Calculated properties

Calculations on As replacing Si at the (113) twin boundary in C54-phase TiSi2 (one solute atom per 0.72 nm², substituted for Si lying 1.8 Å from the boundary plane, a and c taken as the shortest and longest axes) with r2SCAN (remark: not checked against measurements) yield an impurity segregation energy with respect to a substitutional lattice site in bulk TiSi2 (negative if bound) of -0.11 eV.